Q: What does PBEsol give for C substituting for Zn in ZnTe (space group F-43m) (1 in 16)?
A: The substitution energy is 5.4 eV.

Task: estimate the optPBE-vdW result for an Ag2AlBO4(100) slab (space group I-4) (7.2 Å thick layer) (remark: doubtful: it includes the strain energy of another functional's geometry).
Answer: surface energy 1.5 J/m²

Task: estimate the SG4 result for W substituting for Hf (WHf) (6-fold site) in Hf3Co4Ge4 (space group C2/m) (1-in-9 replacement).
Answer: density of states within about 0.4 eV of the Fermi level 0.679 states/eV per atom

Q: What does r2SCAN give for MgCdZn2S4 (space group P3m1)?
A: The formation energy is -1.1 eV per atom.

Q: What does rSCAN give for a neutral Cs vacancy in CsSbCl6 (space group R-3) (32-atom cell)?
A: The net spin moment of the cell is 0.998 μB and the largest spin moment on one atom is 0.042 μB.

Task: estimate the MACE-MPA-0 (machine-learned potential) result for Mg7AgSi4 (space group Cm) (far pair).
Answer: interaction energy of the pair (negative for attraction) 0.060 eV

Task: estimate the HSE03 result for a sheet of V2Sn3S10 (space group C2/m) (2-layer) (remark: doubtful: the cells may be in different spin or electronic states, so their differences needn't come from the stated change).
Answer: largest spin moment on one atom 1.169 μB

Task: estimate the rVV10+SOC result for a sheet of orthorhombic copper germanate (space group Pmma) (layer number N = 1) (remark: not the ground state; doubtful).
Answer: largest spin moment on one atom 0.000 μB